{"compound": "GaN(10-10) slab whose top Ga atoms each carry one OH and whose top N atoms each carry one H", "system": "recoil ejection of NH from the surface, center-of-mass impulse on NH along the outward normal, with its N atom 2.22 Å below the highest atom and 3 N-Ga bonds to the substrate, cell area 0.99 nm², T = 0 K", "method": "r2SCAN molecular dynamics", "remark": "not checked against measurements", "kinetic energy left in the outward centre-of-mass motion of NH once free of the surface, estimated for a recoil of 8.318 eV [eV]": 0.34, "kinetic energy left in the outward centre-of-mass motion of NH once free of the surface, estimated for a recoil of 8.76 eV [eV]": 0.96, "kinetic energy left in the outward centre-of-mass motion of NH once free of the surface, estimated for a recoil of 9.495 eV [eV]": 1.97}